First-principles data

With HISS, we obtain for hydrogen interstitial close to the amorphous HfO2/amorphous SiO2 interface (3.4 Å into the amorphous SiO2 from interface 1, bonded to 1 O at charge +1, bonded to 1 Si at charge -1) (remark: one site in one model; the same calculation in HSE06 missed its lab check) a U_eff (q = 0) of -3.25 eV.

Calculations on one Ne atom in ZnSnO3 glass with PBE0-D3(BJ) on r²SCAN+rVV10 geometries (remark: not checked against measurements; a learned potential made the glass; in some cells the energy may include a settling of the glass, or the gas only turns or shifts at the saddle) yield an energy barrier for permeation from the gas phase to the highest saddle point on the most favourable path through the glass, median across 3 simulation cells of 2.42 eV.

Calculations on gaseous SiHFI2 (name: fluorodiiodosilane) with binary-encounter-Bethe (BEB) theory on Hartree-Fock orbitals with an ωB97M-V threshold (remark: this method missed its lab check) yield a peak electron-impact total ionization cross section (TICS) of 13.5 Å².

With r2SCAN, we obtain for wurtzite-type ZnO with calcium substituted on 8.33% of the cation sites ((0001) film at +1% biaxial strain, one quasi-random Zn44Ca4O48 cell, lowest unconstrained path found for polarization reversal in 48 formula units) (remark: not checked against measurements) an activation barrier for ferroelectric switching of 50.0 meV per formula unit.